* IrF5 in C2/c: r2SCAN+rVV10 cohesion energy calculated with SO coupling 3.51 eV/atom